{"compound": "monoclinic hafnium oxide", "space_group": "P21/c", "system": "sulfur–lutetium complex (SO–LuHf), q = +3, 3-fold coordinated O site, host O–Hf bond lengths 2.04–2.14 Å", "method": "r2SCAN meta-GGA", "Bader effective charge of an individual O atom at a distance of 3.0 Å from the defect center [e]": -1.37, "Bader effective charge of an individual O atom at a distance of 3.2 Å from the defect center [e]": -1.33, "Bader effective charge of an individual O atom at a distance of 3.3 Å from the defect center [e]": -1.30, "Bader effective charge of an individual O atom at a distance of 3.5 Å from the defect center [e]": -1.35, "Bader effective charge of an individual Hf atom at a distance of 3.5 Å from the defect center [e]": 2.65, "Bader effective charge of an individual O atom at a distance of 3.6 Å from the defect center [e]": -1.31}
{"compound": "pristine wurtzite ZnO(10-10)", "system": "surface O atom (bonded to 2 Zn, and to Cl of the adsorbate; level with the adsorbate-free surface's top heavy atom) beside reacted ClF3 (split into ClF2 (on O and Zn) and F (on Zn)), adsorbed at an areal density of 0.75/nm²", "method": "r2SCAN on r2SCAN+rVV10 geometries", "remark": "other products may be lower; less sure, as electrons probably drifted into a level that the hole pulls down", "Bader atomic charge q(O) in the core-hole final state, hole charge counted [e]": -0.57}
{"compound": "cuprite cuprous oxide", "system": "zinc–sodium complex (ZnCu–NaCu), charge state +1", "method": "r2SCAN meta-GGA", "Bader effective charge of an individual O atom at a distance of 0.9 Å from the defect center [e]": -1.16, "⟨q_Bader⟩ over 2 Cu atoms at 2.5 Å from the defect centre [e]": 0.55, "Bader effective charge of an individual O atom at a distance of 3.2 Å from the defect center [e]": -1.13, "⟨q_Bader⟩ over 2 Cu atoms at 3.3 Å from the defect centre [e]": 0.55, "Bader effective charge of an individual Cu atom at a distance of 3.5 Å from the defect center [e]": 0.54, "Bader effective charge of an individual O atom at a distance of 3.7 Å from the defect center [e]": -1.14}
{"compound": "clean amorphous Al2O3 surface", "system": "surface O atom (bonded to 2 Al, and to Si of the adsorbate; 0.1 Å above the adsorbate-free surface's top heavy atom) beside reacted SiMe3Cl (split into C3H9Si (on O) and Cl (on Al)), adsorbed at an areal density of 0.90/nm²", "method": "r2SCAN on r2SCAN+rVV10 geometries", "remark": "one small patch, and a learned potential made the glass; other products may be lower", "Bader charge on O in the ground state [e]": -1.67, "Bader atomic charge q(O) in the core-hole final state, hole charge counted [e]": -0.96}
{"compound": "hydroxylated m-ZrO2(-111) slab with 4.5 bridge-bonded OH per nm² of surface", "system": "surface O atom (bonded to H, and to C of the adsorbate; 1.3 Å above the adsorbate-free surface's top heavy atom) beside reacted CF2 (split into CHFO (with OH from the slab, on Zr) and F (on Zr)), adsorbed at an areal density of 0.75/nm²", "method": "r2SCAN on r2SCAN+rVV10 geometries", "remark": "other products may be lower; less sure, as electrons probably drifted into a level that the hole pulls down", "Bader atomic charge q(O) in the core-hole final state, hole charge counted [e]": -0.80}
{"compound": "low-cristobalite SiO2 (101) facet terminated by single silanols at 4.9/nm²", "system": "O atom (in C8H24N4O3Ta; bonded to C, O and Ta) of the adsorbed product of the step O-Ta(NMe2)4* + O3 → O-Ta(NMe2)3(NMeCH2-OOOH)* (earlier: Ta(NMe2)5 binds at O-H and loses NMe2 as HNMe2), adsorbed at an areal density of 0.61/nm²", "method": "r2SCAN on r2SCAN+rVV10 geometries", "remark": "the product may have lower forms; less sure, as electrons probably drifted into a level that the hole pulls down", "Bader atomic charge q(O) in the core-hole final state, hole charge counted [e]": -0.39, "number of electrons gained by the adsorbate on core-hole formation from Bader analysis, which overestimates the charge transfer": 0.09}
{"compound": "HfZrO4", "space_group": "Pc", "system": "Si on Hf's site next to Sr on Hf's site, polar orthorhombic phase, Hf and Zr in alternate (001) planes, charge -2, atom: O with 1 Si at 1.66 Å, 1 Zr at 2.16 Å and 1 Sr at 2.46 Å, 1.7 Å from the defect", "method": "r2SCAN meta-GGA", "ground-state Bader charge of O [e]": -1.52, "O Bader charge variation ΔQ with respect to the perfect lattice [e]": -0.20}
{"compound": "additional O atom in a-Ru46W28N26", "system": "in one cell, at the highest saddle of the easiest endless path, with nearby atoms W 1.95, Ru 1.98, Ru 2.00 Å away", "method": "r2SCAN meta-GGA", "remark": "a learned potential made the glass", "Bader charge Q_B of oxygen [e]": -1.00, "approximate volume change per added O atom [Å^3]": 10.9, "maximum host-atom displacement d_max (found for nitrogen) [Å]": 0.35}